Calculations on an O atom (neighbours Ga at 1.78 Å (which has 4 O), Zn at 1.92 Å (4 O), Zn at 1.95 Å (5 O); 2.55 Å from the defect) at an O vacancy holding one H (charge -1; as H on metal; the missing O was bonded to 2 In, 1 Ga and 1 Zn; nearest metals Zn at 1.7 Å, Ga at 1.7 Å, In at 2.0 Å, In at 2.3 Å and Zn at 3.2 Å) in melt-quenched amorphous InGaZnO₄ (quench rate 3 K/ps) with r2SCAN (remark: not checked against measurements; a learned potential made the glass; it may ionize in a larger cell; metals trap two of the electrons, and in HSE06 such forms are almost never as stable as charge +1; without the cell's charged background, about 0.2 eV higher per unit of positive charge; with the core hole its sign may differ) yield an initial-state O 1s core-level binding energy shift relative to the O average in the defect-free film of -0.74 eV and an O 1s BE shift (initial state only, same atom, defective minus pristine) of -0.72 eV.
Calculations on an O atom (bonded to 1 In and 2 Ga; 3.79 Å from the defect) at interstitial H (charge +1; as a hydroxyl; nearest metals In at 2.6 Å, In at 2.7 Å, In at 2.8 Å, Ga at 2.9 Å and In at 3.5 Å) in non-crystalline In-Ga oxide of metal composition In:Ga = 3:1 with r2SCAN (remark: not checked against measurements; a learned potential made the glass; without the cell's charged background, about 0.2 eV higher per unit of positive charge; with the core hole its sign may differ) yield an initial-state O 1s core-level binding energy shift relative to the O average in the defect-free film of 0.42 eV and an O 1s BE shift (initial state only, same atom, defective minus pristine) of 0.07 eV.